r2SCAN gives Pb3WO5BrCl [Cmcm] (-2% biaxial strain in the (010) plane) an average volume per atom of 19 Å^3/atom. PBEsol gives trigonal Al3PAsSb [P3m1] an electron effective mass m* of 0.33 m_e.